Calculated properties

CsMg₄SbAs₂ (P4/mmm)
functional: DFT-LDA
remark: without LO-TO splitting
highest zone-center phonon frequency: 298 cm-1

Pb₂Mo₂NO₅ (P4/mmm)
functional: MACE-MPA-0 (machine-learned potential)
remark: without LO-TO splitting
highest zone-center phonon frequency: 455 cm-1